(110)-oriented Ti$_{2}$TaMo$_{3}$ surface (P4mm), thickness t = 6.7 Å
functional: r²SCAN+SOC
remark: doubtful: it includes the strain energy of another functional's geometry
surface energy γ: 2.48 J m-2

Ca$_{2}$MgPt$_{2}$, (100)-oriented film, t ≈ 9 Å, outermost Ca atoms replaced with Sr
functional: optB88-vdW
workfunction: 2.09 eV

HfGaAl (P4/nmm), (100) surface, 5.8 Å film
functional: r²SCAN+SOC
remark: doubtful: it includes the strain energy of another functional's geometry
surface energy γ: 1.81 J m-2

(100)-oriented Mg$_{2}$Zn$_{2}$Al surface (P4/mbm), thickness t = 16.5 Å
functional: r²SCAN
workfunction: 3.73 eV

(110)-oriented CaYAuAg surface (F$\bar{4}$3m), thickness t = 7.6 Å
functional: rMS-RPBEl
remark: doubtful
electronic density of states near the Fermi level (within about 0.2 eV): 0.728 states/eV per atom

ordered SnS$_{1.5}$Te$_{0.5}$ (C2/m)
functional: rev-vdW-DF2
remark: doubtful: it includes the strain energy of another functional's geometry
heat of formation: -0.31 eV/atom

La$_{2}$CrO$_{6}$ (C2/c), F$_{O}$ (site 3 of 3), 1 in every 24 substituted
functional: GGA-PBEsol
total magnetization of the cell: 1 μ_B
largest local magnetic moment (spin contribution): 0.269 μ_B

Zr$_{4}$IrPt$_{7}$Ag$_{4}$ (Immm), middle pair
functional: HSEsol
remark: doubtful: it includes the strain energy of another functional's geometry
pair binding energy (negative = bound): 0.011 eV

(100)-oriented CrRh surface (Cmmm), thickness t = 11.4 Å
functional: HSE06
electronic density of states near the Fermi level (within about 0.2 eV): 0.834 states/eV per atom

beta-WP$_{2}$, Sc$_{W}$, 1 in every 12 substituted
functional: r²SCAN
substitutional energy: -0.93 eV

Ca2Al3Ga5 (C222)
functional: MS-PBEl
remark: doubtful: it includes the strain energy of another functional's geometry
heat of formation: -0.35 eV/atom

TiTa$_{3}$V$_{8}$ (P3m1), neutral v$_{V}$ (site 2 of 4), 36-atom supercell
functional: GAM
electronic density of states near the Fermi level (within about 0.4 eV): 1.333 states/eV per atom